DFT results

An O vacancy (charge +1; the missing O was bonded to 3 Ga; nearest metals Ga at 1.9 Å, Ga at 2.3 Å, Zn at 2.8 Å, Ga at 3.0 Å and Zn at 3.4 Å) in amorphous ternary oxide containing gallium and zinc in a mole ratio of 1 to 1 was studied in HSE06 (remark: not checked against measurements; a learned potential made the glass), where its ΔE vs. the mean of the q+1 and q−1 charge states (state q never stable if ΔE > 0) equals 1.54 eV.
Within HSE06, an O vacancy with one H 2.5 Å away (charge 0; as H on metal; the missing O was bonded to 1 In and 3 Ga; the metals nearest to the vacant site are Ga at 1.8 Å, Ga at 2.0 Å, Ga at 2.3 Å, In at 2.6 Å and Ga at 3.2 Å) in amorphous ternary oxide containing indium and gallium in a mole ratio of 1 to 2 (remark: not checked against measurements; a learned potential made the glass) is found to have a ΔE vs. the mean of the q+1 and q−1 charge states (state q never stable if ΔE > 0) of 1.38 eV.
Within HSE06, an O vacancy holding one H (charge 0; as H on metal; the missing O was bonded to 1 In, 1 Ga and 1 Zn; nearest metals Ga at 2.0 Å, In at 2.1 Å, Zn at 2.5 Å, Zn at 3.3 Å and Zn at 3.7 Å) in amorphous InGaZnO_x (In/Ga/Zn molar ratio 5/1/6) (remark: not checked against measurements; a learned potential made the glass; a separate and much higher structure than the next lower charge's; it may ionize in a larger cell) is found to have a ΔE vs. the mean of the q+1 and q−1 charge states (state q never stable if ΔE > 0) of 2.46 eV.
Interstitial H (charge 0; as H on metal; nearest metals Zn at 1.8 Å, Zn at 2.0 Å, In at 2.2 Å, Zn at 3.1 Å and Zn at 3.1 Å) in amorphous ternary oxide containing indium and zinc in a mole ratio of 1 to 2 was studied in HSE06 (remark: not checked against measurements; a learned potential made the glass; the structure isn't a minimum in HSE06), where its negative-U indicator E(q) − [E(q+1) + E(q−1)]/2, positive if this form is never stable, counting only the hydride at -1 equals 2.25 eV.